The reaction O-H* + Ru(tmm)(CO)3 → O-Ru(CO)3(tmm·H)* (Ru(tmm)(CO)3 = tricarbonyl(trimethylenemethane)ruthenium) at a full inhibitor layer of 1,3-diisopropylimidazol-2-ylidene (bound by IiPr + H* → C9H17N2*; 0.7 per nm²) on OH-terminated amorphous SiO2 (4.1 OH nm⁻²) (1.45 nm² slab cell, gas phase at 10 Pa) was studied in transition-state theory on r²SCAN+rVV10 (remark: not checked against measurements; one patch of a glass that a learned potential made; the product can fall back, so it assumes a further step that takes 1 s; the slab has a lower form; with estimated vibrations), where its log10 of the net turnover frequency in s⁻¹ at 150 °C, neglecting competing reactions equals -6.2, its log10 of the net turnover frequency in s⁻¹ at 250 °C, neglecting competing reactions equals -7.4 and its log10 of the net turnover frequency in s⁻¹ at 350 °C, neglecting competing reactions equals -8.5.

The reaction O-H* + HfCl4 → O-HfCl3* + HCl at a full inhibitor layer of pinacolborane (bound by HBpin + H* → BC6H12O2* + H2; 3.3 per nm²), less one molecule per cell, on OH-terminated amorphous HfO2 (6.7 OH nm⁻²) (1.19 nm² slab cell, gas phase at 10 Pa) was studied in transition-state theory on rev-vdW-DF2//r²SCAN+rVV10 (remark: not checked against measurements; from a constrained structure, not a true saddle; one patch of a glass that a learned potential made; the rate leaves out the wait in a deeper state, so may be far too fast; the top may be a constrained point on the way into the layer; with estimated vibrations), where its Arrhenius Ea of the reaction from the adsorbed state at 250 °C equals 0.24 eV, its log10(k/s⁻¹) from the adsorbed state at 250 °C equals 10.1, its log10(k_rev/s⁻¹) at 250 °C equals 8.3 and its log10 γ (γ = reaction probability per collision) at 250 °C equals -2.4.

Tricarbonyl(trimethylenemethane)ruthenium adsorbed on a full inhibitor layer of aniline (bound by aniline → C6H6N* + H*; 2.7 per nm²), less one molecule per cell, on bare amorphous Al2O3 (1.11 nm² cell, gas at 10 Pa) was studied in transition-state theory on HSE06-D3(BJ)//r²SCAN+rVV10 (remark: not checked against measurements; one patch of a glass that a learned potential made; with estimated vibrations), where its log10 of the fractional coverage of physisorbed or chemisorbed intact molecules in equilibrium with the gas at 250 °C, not counting reactions equals -4.0.

Within transition-state theory on r²SCAN+rVV10, the reaction [C6H5N]H* + Ru(EtCp)(NC4H4) → [C6H5N]Ru(NC4H4)* + EtCpH (Ru(EtCp)(NC4H4) = (ethylcyclopentadienyl)(pyrrolyl)ruthenium) at a full inhibitor layer of aniline (bound by aniline → C6H6N* + ½ H2; 4.5 per nm²), less one molecule per cell, on clean TiN(100) surface (1.78 nm² slab cell, gas phase at 10 Pa) (remark: not checked against measurements; from a constrained structure, not a true saddle; with estimated vibrations) is found to have a log₁₀ of the Arrhenius prefactor for the surface reaction starting from the adsorbed state, in s⁻¹, at 250 °C of 13.1 and a log10(k/s⁻¹) from the adsorbed state at 250 °C of -16.7.

Within optB88-vdW//r²SCAN+rVV10, the reaction AlMe2(OiPr) → AlC4H10O* + CH3* (AlMe2(OiPr) = isopropoxodimethylaluminium) at a full inhibitor layer of aniline (bound by aniline → C6H6N* + ½ H2; 2.7 per nm²), less one molecule per cell, on W(110) (clean surface) (cell footprint 1.48 nm²) (remark: not checked against measurements) is found to have a saddle-point energy relative to the isolated reactants of -1.77 eV, an energy barrier with respect to the adsorbed state of 0.10 eV, a transition-state energy difference between the inhibited and uninhibited surfaces (inhibited − uninhibited, each at its best site) of 0.77 eV and an energy change of reaction from isolated reactants to adsorbed products of -2.04 eV.

The reaction Ru(EtCp)2 → C14H17Ru* + H* (by C-H scission; Ru(EtCp)2 = bis(ethylcyclopentadienyl)ruthenium) at a full inhibitor layer of butanethiol (bound by BuSH → C4H9S* + ½ H2; 5.9 per nm²) on Cu(100) (clean surface) (1.01 nm² slab cell, gas phase at 10 Pa) was studied in transition-state theory on r²SCAN+rVV10 (remark: not checked against measurements; a surface atom is drawn up, over an unknown barrier; crowded by its periodic images; from a constrained structure, not a true saddle; its electronic state is in doubt; the final products' energy is unknown; with estimated vibrations), where its log10 of the net turnover frequency in s⁻¹ at 150 °C, neglecting competing reactions equals -47.8, its log10 of the net turnover frequency in s⁻¹ at 250 °C, neglecting competing reactions equals -38.8 and its log10 of the net turnover frequency in s⁻¹ at 350 °C, neglecting competing reactions equals -32.7.

Bis(cyclopentadienyl)cobalt adsorbed on a full inhibitor layer of butanethiol (bound by BuSH → C4H9S* + ½ H2; 5.7 per nm²), less one molecule per cell, on Ru(0001) (clean surface) (cell footprint 1.57 nm²) was studied in rev-vdW-DF2//r²SCAN+rVV10 (remark: not checked against measurements), where its molecular adsorption energy, E(surface + molecule) − E(surface) − E(molecule) equals -0.46 eV.